Computed values

| Compound | Space group | System | Method | Remark | Surface energy per unit area [J/m^2] |
|---|---|---|---|---|---|
| (010)-oriented La6GeSe5 surface | C2/m | film thickness 12.8 Å | r²SCAN | - | 0.87 |
| Mg4Zn3 | P63/m | (0001) surface, 6.9 Å film | GGA-PBEsol | - | 0.74 |
| (010)-oriented RuPSe surface | P2_1/c | film thickness 5.9 Å | rev-vdW-DF2 | doubtful: it includes the strain energy of another functional's geometry | 1.43 |
| ScZrPSe | R3m | (11-20) surface, 9.2 Å film | PET-OMat-S (machine-learned potential) | - | 1.24 |
| (110)-oriented Ir2InGa surface | P4/mmm | film thickness 12.6 Å | r²SCAN+SOC | - | 1.61 |
| Ta6Nb5 | C2/m | (100) surface, 5.9 Å film | HISS | doubtful: it includes the strain energy of another functional's geometry | 2.90 |
| Y3Ru2Au | P4/mmm | (110) surface, 7.2 Å film | r²SCAN+D3(BJ)+SOC | - | 1.82 |
| (010)-oriented Sr2AgAl surface | P2_1/m | film thickness 11.6 Å | r²SCAN | - | 0.65 |
| (100)-oriented SrAs surface | Immm | film thickness 6.9 Å | r²SCAN | - | 0.73 |
| Ir8Pt | I4/mmm | (100) surface, 8.1 Å film | SevenNet-l3i5 (machine-learned potential) | - | 2.44 |
| (11-20)-oriented PdAuBi6 surface | R-3 | film thickness 10.5 Å | HISS | doubtful: it includes the strain energy of another functional's geometry | 0.44 |
| Co4Ni3 | Immm | (100) surface, 4.9 Å film | GGA-PBEsol | - | 2.84 |
| (001)-oriented Y4CuIn surface | P2_1/m | film thickness 8.4 Å | PET-MAD-S 1.6 (machine-learned potential) | - | 1.14 |
| (010)-oriented InGaS2Se surface | Cm | film thickness 3.8 Å | TM | doubtful: it includes the strain energy of another functional's geometry | 0.38 |
| (110)-oriented Ga2SiS surface | I-42d | film thickness 7.8 Å | r²SCAN+D3(BJ)-ATM | - | 0.87 |
| Au6Ag2Zn3 | C2/m | (001) surface, 10.3 Å film | optB88-vdW | doubtful: it includes the strain energy of another functional's geometry | 1.20 |